We ran HSE06 on r2SCAN geometries on Si [P6$_3$/mmc] (hexagonal-diamond structure, in shear on (10-10) along [-12-10], other stresses relaxed) (remark: the same calculation in r2SCAN missed its lab check) and found that its theoretical strength in shear τ$_{th}$ (estimated at the strain of the r²SCAN stress peak) is 11.2 GPa.
We ran r2SCAN+rVV10 on rev-vdW-DF2 geometries on an ordered monolayer of the sulfonic acid C18H38O3S (R-SO3H → RSO3* + H*, R = octadecyl, H* on a surface anion) on pristine (10$\bar{1}$0) face of AlN (coverage 2.59 molecules nm⁻², 2 per surface cell) (remark: not checked against measurements) and found that its energy of reaction per attached molecule starting from the unfunctionalised substrate and the gas (negative if downhill) is -6.58 eV.
We ran r2SCAN+rVV10 on the band of the antisymmetric deformation of CH3 bonded to three Ru (2 modes per cell) at the reacting site after the step SiMe3* → SiMe2* + Me* (earlier: SiMe3(NMe2) dissociates at its bond to NMe2) on pristine Ru(0001) (cell area 1.0 nm²) (remark: not checked against measurements; the product may have lower forms) and found that its per-cell infrared absorption intensity for light polarized normal to the surface is 0.0 km/mol.
We ran ωB97M-V//r2SCAN+rVV10 on BCl$_3$ on the fully Ge–H terminated Ge(110) surface (molecular adsorbate, areal density 0.74 nm⁻²) (remark: not checked against measurements) and found that its energy of adsorption, negative when adsorption is favorable is -0.33 eV.
We ran HSE06 on r2SCAN geometries on a Ga atom (bonded to 5 O; 3.15 Å from the defect) at interstitial H (charge -1; as H on metal; nearest metals Ga at 1.6 Å, Ga at 1.7 Å, Ga at 2.8 Å, Ga at 3.0 Å and Ga at 3.1 Å) in amorphous Ga-Zn oxide (Ga:Zn = 5:1) (remark: such values missed their lab check; a learned potential made the glass; usually not the lowest form at this charge; the sign means little, as η is near 1) and found that its C_Q(⁷¹Ga) is 16.5 MHz.
We ran LAK on r2SCAN geometries on an O atom (neighbours Ga at 2.06 Å (which has 4 O), In at 2.18 Å (5 O), In at 2.18 Å (6 O), In at 2.21 Å (6 O); 3.72 Å from the defect) at an O vacancy holding one H (charge -1; as H on metal; the missing O was bonded to 4 In; nearest metals In at 2.0 Å, In at 2.5 Å, In at 2.5 Å, Ga at 2.7 Å and In at 3.2 Å) in amorphous oxide with a metal composition of In:Ga:Zn = 10:1:1 (remark: such values missed their lab check; a learned potential made the glass; it may ionize in a larger cell; metals trap two of the electrons, and in HSE06 such forms are almost never as stable as charge +1; includes a lasting rearrangement of the glass) and found that its nuclear quadrupole coupling constant C_Q of ¹⁷O is -1.80 MHz and its quadrupole asymmetry parameter η is 0.61.
When a Cd-on-Si substitution in alpha-quartz SiO$_2$ (charge -1, spin 1/2, about C1 symmetry, nucleus: Si with 4 O at 1.57 to 1.64 Å, 4.13 Å from the atom with the most spin) is calculated with HSE06 hybrid DFT, the integrated spin magnetization in the atom's Voronoi volume is 0.000 electrons and the d contribution to the site's PAW-sphere spin magnetisation is 0.001 electrons.
When an In interstitial defect in wurtzite BeO (lowest-energy state along the hop path) is calculated with GGA-PBEsol (remark: a rival form or path lies close; not checked against measurements), the relaxation volume in charge state +1 with the Fermi level at the valence band maximum is 26.2 Å3 and the relaxation volume ΔV$_{rel}$ of the +1 charge state, Fermi energy at the conduction band edge is 33.9 Å3.
We ran r2SCAN+rVV10 on the reaction Nb-O + CH3OH → Nb-OCH3 + H-O of one molecule with one Nb-O bond in amorphous Nb2O5 (at one 2.05 Å bond picked for a low transition state, with the attacked Nb bonded to 6 O, and the leaving O to 2 Nb at an angle of 135° to the bond) (remark: a learned potential made the glass) and found that its zero-point correction ΔE$_{ZPE}$ for the intact molecule adjacent to the bond before reaction (vs. isolated molecule and pristine glass) is 0.12 eV.
When an ordered monolayer of the phosphonic acid C18H39O3P (R-PO(OH)2 → RPO3H* + H*, R = octadecyl, H* on a surface anion) on adsorbate-free monoclinic ZrO$_2$(001) surface is calculated with BEEF-vdW on rev-vdW-DF2 geometries (remark: not checked against measurements; the surface may rebuild to a lower form; a small difference, which magnifies errors; at one density or more, includes a rearrangement of the surface; at one density or more, protons moved, so the layer isn't quite the equation's product), the ΔE$_{rxn}$ per additional molecule for a coverage change from 2.48 to 3.73 nm⁻² (exothermic if negative) is -3.7 eV.
We ran RPBE on r2SCAN geometries on the recoil ejection of F from the surface of rearranged form of fluorinated wurtzite ZnO(10-10), with F (kick 25° from the outward normal at a random open azimuth to the F atom, which has 2 F-Zn bonds to the surface and is outermost, 1.34 nm² cell at 0 K) (remark: not checked against measurements) and found that its unrelaxed removal energy of neutral F (all atoms fixed) is 4.99 eV.
When the band of the antisymmetric C-H stretch of CH3 bonded to N (2 modes per cell) at the reacting site after the step SiMe3(NMe2) → SiMe3* + NMe2* on pristine Rh(111) (cell area 1.0 nm²) is calculated with r2SCAN+rVV10 (remark: the product may have lower forms), the mean bond length ⟨r⟩ of the stretching bonds is 1.098 angstrom and the Cartesian harmonic force constant k coupling the two atoms along their bond is 28.5 eV/Å².
When Bi migration by the vacancy mechanism in HfB2 [P6/mmm] (on Hf's site, paired with a vacancy of Hf) is calculated with PBEsol on r2SCAN geometries (remark: not checked against measurements; may not be converged with the cell's size), the solute–vacancy binding energy (positive = attractive) is 0.48 eV.
When diffusion of the pair of substitutional Si and a vacancy on Al sites along the Σ11 (113)[1-10] symmetric tilt grain boundary in L12 Al3Sc is calculated with GGA-PBEsol (remark: not checked against measurements), the point-defect segregation energy from bulk Al$_3$Sc (negative if exothermic) is -0.13 eV.
When the recoil ejection of O from the surface of W(110), with half a layer of O in threefold hollows (2×1) (kick 50° from the outward normal at a random open azimuth to the O atom, which has 3 O-W bonds to the surface and is outermost, 1.13 nm² cell at 0 K) is calculated with r2SCAN+rVV10 on r2SCAN geometries (remark: the same calculation in r2SCAN missed its lab check on differences between elements' cohesive energies), the unrelaxed removal energy of neutral O (all atoms fixed) is 7.50 eV.
We ran r2SCAN on HSE06 geometries on a Fe-on-Si substitution in zinc-blende Si$_{0.5}$Ge$_{0.5}$ (an ordered alloy, charge 0, spin 2, about C3v symmetry, nucleus: Si with 4 Ge at 2.39 to 2.40 Å, 7.86 Å from the atom with the most spin, mean of 6 alike) (remark: a mean over unlike nuclei or directions) and found that its integrated spin magnetization in the atom's Voronoi volume is 0.009 electrons.
When tetragonal (P42/nmc) ZrO2 with Ca on 6.25% of the cation sites and compensating vacancies on 3.12% of the O sites (clamped to the polar phase's (111) plane at 0% biaxial strain, in its own lowest orientation, one quasi-random Zr30Ca2O62 cell) is calculated with r2SCAN+rVV10, the average dynamical charge of Ca, Born (transverse) is 2.52 e, the average dynamical charge of Zr, Born (transverse) is 5.39 e and the average dynamical charge of O, Born (transverse) is -2.69 e.
We ran LAK on r2SCAN geometries on a Ga atom (neighbours O at 1.84, 1.84 and 1.87 Å; nearest metal Zn at 2.79 Å; 1.93 Å from the defect) with the most spin in its sphere at an O vacancy with one H 3.9 Å away (charge 0; as H on metal; the missing O was bonded to 2 Ga and 1 Zn; the metals nearest to the vacant site are Zn at 1.4 Å, Ga at 1.9 Å, Ga at 2.3 Å, Zn at 3.1 Å and Zn at 3.7 Å) in amorphous oxide with a metal composition of In:Ga:Zn = 1:3:2 (remark: a learned potential made the glass; this form is never the stable one in HSE06) and found that its s-projected atomic spin population (PAW sphere) is 0.074 electrons, its p spin population ρ$_p$ inside the atom's PAW sphere is 0.105 electrons and its net spin of d character in the atom's projector augmented-wave sphere is 0.007 electrons.
We ran PBEsol (partly with r2SCAN force constants) + T-matrix and Boltzmann transport on a vacancy on Te's site in ZnTe [F-43m] (charge +2, no free-carrier scattering, 1e20 defects/cm³, 300 K, relaxation-time approximation) (remark: the same calculation in r2SCAN missed its lab check on dopants that give free carriers; the defect's scattering is probably a little low; a lower structure may have been missed; this charge state may not be the stable one) and found that its 50% accumulation frequency of the lattice thermal conductivity is 0.81 THz and its phonon mean free path at 50% cumulative thermal conductivity is 150 nm.
We ran rev-vdW-DF2 on the reaction Si2Cl6* → 2 SiCl3* on Si-terminated CoSi2(111) precovered with 2.7 Me-amd per nm² (1.49 nm² cell, Me-amd: N,N'-dimethylacetamidinate) (remark: the layer has a lower arrangement that the search missed; the barrier may be too low, as DFT didn't follow the whole path) and found that its TS bond distance of the cleaving Si–Si bond is 3.69 angstrom, its magnitude of the TS imaginary frequency with the slab atoms held fixed is 23 1/cm, its Bader charge on the adsorbate in the transition state (net) is -1.20 e and its zero-point energy contribution to the forward activation barrier is -0.08 eV.
When the Si(OSiH$_3$)(OH)$_2$-OSiH$_3$ cluster model of SiO$_2$ at the second transition state of silicon–oxygen bond scission by HF$_2$⁻ in aqueous medium (no further explicit waters, etchant at 1 mol/L, associative path; at this point: Si-O breaks and H transfer) is calculated with ωB97M-V/SMD//B3LYP-D4, the WBI of the Si–O bond to the leaving group is 0.25, the IAO charge on the central Si atom is 1.94 e and the charge of the departing O atom in the intrinsic atomic orbital basis is -0.91 e.
We ran r2SCAN meta-GGA on an O atom (bonded to 1 Ga and 2 Zn; 2.97 Å from the defect) at an O vacancy (charge +2; the missing O was bonded to 4 Zn; nearest metals Zn at 2.3 Å, Zn at 2.4 Å, Zn at 2.4 Å, Zn at 3.3 Å and Zn at 3.4 Å) in InGaZnO$_4$ in the amorphous phase (remark: not checked against measurements; a learned potential made the glass; without the cell's charged background, about 0.2 eV higher per unit of positive charge; with the core hole its sign may differ) and found that its O 1s BE shift (initial state only) vs. mean O BE of the defect-free film is 0.10 eV and its initial-state O 1s core-level binding energy shift relative to the same atom in the defect-free structure is 0.51 eV.
When the second intermediate minimum along the reaction coordinate for Si–N scission by H$_3$PO$_4$ in the water-solvated silicon nitride model cluster Si(NH$_2$)(OH)$_2$-NH$_2$ (3 further explicit waters, etchant at 1 mol/L, associative path; at this point: adduct) is calculated with ωB97M-V/SMD//B3LYP-D4, the WBI of the Si–N bond to the leaving group is 0.77 and the charge of the departing N atom in the intrinsic atomic orbital basis is -1.01 e.
We ran binary-encounter-Bethe (BEB) theory on G0W0 levels//ωB97X-D3(BJ) on gaseous Ti(NH2)2(NMe2) (name: diamido(dimethylamido)titanium) (remark: not checked against measurements) and found that its total electron-impact ionization cross section Q$_{ion}$(50 eV) is 18.1 Å², its total electron-impact ionization cross section Q$_{ion}$(70 eV) is 19.1 Å², its total electron-impact ionization cross section Q$_{ion}$(100 eV) is 18.7 Å², its total electron-impact ionization cross section Q$_{ion}$(200 eV) is 14.9 Å², its total electron-impact ionization cross section Q$_{ion}$(500 eV) is 8.83 Å² and its total electron-impact ionization cross section Q$_{ion}$(1000 eV) is 5.37 Å².
We ran B3LYP-D4/C-PCM on the first transition state in the aqueous oxidation of the Si-H bond of Si-H on the dimer of a nine-atom cage cut from Si(100) and capped with H (a cluster model of silicon) by ClO⁻ (3 further explicit waters, etchant at 1 mol/L, multistep oxidation; at this point: Si-O forms) and found that its Si–H distance to the leaving group is 1.487 angstrom, its magnitude of the imaginary vibrational frequency is 75 1/cm, its bond-forming Si–O distance is 2.277 angstrom and its ∠(forming bond, bond to LG) is 82 deg.
We ran r2SCAN+rVV10 on a C interstitial defect in paraguanajuatite (Bi$_2$Se$_3$) (remark: the spin is unsure; a lower state may be missing) and found that its m$_{loc}$(C), q = +3, PAW-sphere projection is 0.31 Bohr magnetons, its m$_{loc}$(C), q = +1, PAW-sphere projection is 0.09 Bohr magnetons and its m$_{loc}$(C), q = 0, PAW-sphere projection is 0.15 Bohr magnetons.
We ran r2SCAN+rVV10//rev-vdW-DF2 on the elementary step AlH(CH$_3$)$_2$Cl* → Al(CH$_3$)$_2$Cl* + H* on the Al/Cu-terminated θ-CuAl$_2$(101) surface (remark: the same calculation in rev-vdW-DF2 missed its lab check; a bond is so stretched that an adsorbate may be little more than its pieces; no saddle was found on the path) and found that its ΔE$_{max}$ of the proposed path vs. adsorbed reactant is 0.33 eV.
When the etch step Br2(g) → Br (on 1 Ge) + Br (on 1 O) (Br2 breaking its Br-Br bond) on bare rutile GeO2(110) (1.07 nm² cell) is calculated with transition-state theory on rev-vdW-DF2//r2SCAN+rVV10 (remark: not checked against measurements; may be too low, as electrons may enter the slab's coarsely sampled conduction band; sensitive to the slab's thickness), the decadic logarithm of the barrier-crossing frequency per vacant site in s⁻¹ from the gas at 1 Torr and 250 °C is -2.4, the decadic logarithm of the barrier-crossing frequency per vacant site in s⁻¹ from the gas at 1 Torr and 600 °C is -0.7, the log10 of the forward rate constant (s⁻¹) at 25 °C, starting from the adsorbed reactant is -5.9, the log10 of the forward rate constant (s⁻¹) at 250 °C, starting from the adsorbed reactant is 1.8 and the log10 of the forward rate constant (s⁻¹) at 600 °C, starting from the adsorbed reactant is 5.9.
We ran rev-vdW-DF2 on CH2CHC adsorbed on Al-terminated Ni2Al3(10-11) and found that its smallest bond length between C of the adsorbate and Al of the surface is 1.95 angstrom, its length of the longest C-C bond within the adsorbed species is 1.46 angstrom and its length of the C–H bond in the adsorbed state is 1.10 angstrom.
We ran transition-state theory on RPBE with r2SCAN+rVV10's prefactor on a single indium adatom at an A-type step, with its square microfacet, on Cu(111) (remark: the same calculation in r2SCAN+rVV10 missed its lab check on barriers; only a scale, as the barrier is under 3 kT) and found that its Γ$_{hop}$ per path on the terrace at 25 °C is 3.7e+11 s⁻¹, its Γ$_{hop}$ per path on the terrace at 100 °C is 4.4e+11 s⁻¹, its Γ$_{hop}$ per path on the terrace at 250 °C is 5.3e+11 s⁻¹ and its Γ$_{hop}$ per path on the terrace at 400 °C is 5.9e+11 s⁻¹.
We ran PBEsol ΔSCF on r2SCAN+rVV10 geometries on a C atom (in C9H17N2Zr; bonded to 3 H and N; one of 4 alike) of the adsorbed product of the step O-H* + ZrCp(NMe2)3 → O-Zr(C5H5)(NMe2)2* + HNMe2 on hydroxylated (010) surface of β-Ga$_2$O$_3$ with OH densities of 5.8 nm⁻² (terminal) and 5.8 nm⁻² (bridging) (adsorbed at an areal density of 0.73/nm²) (remark: its lab check passed, but had no case like this; the product may have lower forms) and found that its E$_B$(C 1s) (adsorbate-free surface E$_{vac}$ = 0, calibrated to one experimental line) is 290.30 eV.
We ran r2SCAN meta-GGA on B on Ga's site next to interstitial F in wurtzite GaN [P63mc] (charge 0, C1 but nearly Cs symmetry, local vibrational mode: the 6th highest of 7, in a phonon gap) (remark: its lab check passed, but had no case like this) and found that its harmonic wavenumber is 443 1/cm, its harmonic LVM frequency for ¹⁰B instead of ¹¹B at the defect B site is 446 1/cm and its harmonic LVM frequency for ¹⁵N instead of ¹⁴N at one nitrogen located 1.63 Å from the defect boron is 438 1/cm.